DFT results

## gas-phase ion-pair formation e⁻ + ZrCl(OMe)2 → Zr(OMe)2⁺ + Cl⁻ + e⁻
CCSD(T)//ωB97X-D3(BJ) results
remark: not checked against measurements
thermodynamic energy threshold E_thr at 0 K: 7.71 eV

## GeHFCl₂⁻(g) → GeFCl₂⁻(g) + H(g)
ωB97M-V//ωB97X-D3(BJ) results
remark: not checked against measurements
D(0 K): 0.80 eV

## low-density amorphous InGaZnO₄ (5.53 g/cm³), Zn atom (bonded to 5 O; 3.96 Å from the defect) at an O vacancy (charge +2; the missing O was bonded to 1 In, 2 Ga and 1 Zn; nearest metals Ga at 2.1 Å, Ga at 2.2 Å, In at 2.5 Å, Zn at 2.8 Å and Ga at 3.7 Å)
LAK on r²SCAN geometries results
remark: such values missed their lab check; a learned potential made the glass
⁶⁷Zn C_Q: 35.1 MHz

## an O vacancy in a stack of amorphous Ta2O5 between TiN(001) electrodes with 5.2 more O per nm², 4.4 Å from the electrode's outer plane at interface 1, in the amorphous Ta2O5, at a site bonded to 2 Ta, 8.6×10¹³ per cm²
LAK results
remark: one site in one model; includes another atom's leaving its site; includes a wider rearrangement of the stack; not checked against measurements
defect formation energy at the electrode Fermi level, referenced to O₂ molecules: 4.90 eV
scavenging reaction energy, this site's O to an inner N site of the electrode with the N pushed interface-ward or into the interface, negative if favorable: 5.25 eV
energy to transfer this site's O onto an already vacant N site of the electrode (negative if energetically favourable): 0.30 eV
energy to move O from this site to the nearer interface (negative if favorable): 3.32 eV

## missing O atom near the interface of amorphous Al₂O₃ with amorphous SiO₂, a-SiO₂ side, 3.0 Å from interface 2, site with 2 Si nearest neighbors
TASK results
remark: one site in one model; a metastable level in HSE06; the same calculation in HSE06 missed its lab check
trap energy ET − EV for the +1/0 transition, with respect to the a-Al₂O₃ valence band: 1.12 eV

## rutile phase of TiO₂, (110) film strained 50% of the way to the lattice of RuO2, space group Cmm2, the ideal rutile cell's axes a ≤ b
DFT-LDA results
remark: the same calculation in PBEsol on the r2SCAN+rVV10 structure missed its lab check
electronic dielectric constant along a: 7.68
electronic dielectric constant ε∞ along b: 7.68
optical permittivity ε∞ along c: 8.83

## aniline adsorbed on aminated monoclinic HfO2(001), with 3.8 bridging NH2 and 3.8 bridging OH per nm², adsorbed without dissociation, 0.95/nm²
ωB97M-V//r²SCAN+rVV10 results
remark: not checked against measurements; the surface is metastable, as it has a lower form
adsorbate binding energy Eb (more negative = stronger binding): -1.11 eV

## rutile MgF₂, Zn-for-Mg substitution (ZnMg)
DFT (r2SCAN) results
unpaired-spin count for q = +1: 1
unpaired-spin count for q = 0: 0.0
unpaired-spin count for q = -2: 0.0